In<sub>3</sub>AlAs<sub>4</sub> in P-43m, #215, substitutional antimony on the indium site, ordered alloy
functional: hybrid DFT (HSE06)
distance between Sb and its nearest neighbor As in the +2 charge state: 2.62 Å
Sb off-site displacement, q = +2: 0.01 Å

monoclinic As2Se3 in P21/c, Sb on Se's site, on the 4e site with 2 As neighbours at a mean 2.45 Å
functional: hybrid DFT (HSE06)
distance between Sb and its nearest neighbor As in the -1 charge state: 2.65 Å
Sb off-site displacement, q = -1: 0.40 Å